M-phase (P21/c) Hf0.5Zr0.5O2 (110) film with 10 layers of metal ions and vacuum on both sides, Hf planes alternating with Zr planes, no capping or adsorbates; LDA on r2SCAN+rVV10 geometries (remark: not checked against measurements); surface energy (mean of both faces): 1.6 J m-2; E − E(bulk monoclinic P21/c): 391.3 meV per cation; polymorph energy of the bulk from which the slab was cut, measured from the monoclinic (P21/c) bulk: 0.3 meV per cation; magnitude of the vacuum potential step across the slab: 0.05 eV
M-phase (P21/c) ZrO2 (-111) film with 5 layers of metal ions and vacuum on both sides, 2 O replaced by NH on each surface per 44 Å² cell; r2SCAN on r2SCAN+rVV10 geometries (remark: not checked against measurements); surface energy (mean of both faces, relative to the crystal and free NH3 and H2O at 0 K): 1.9 J m-2; energy with respect to the bulk monoclinic (P21/c) phase and isolated NH3 and H2O molecules at 0 K: 521.7 meV per cation; reaction energy ΔE per replacement of O with NH on the pristine film, consuming NH3 and releasing H2O (negative if favourable): 1.030 eV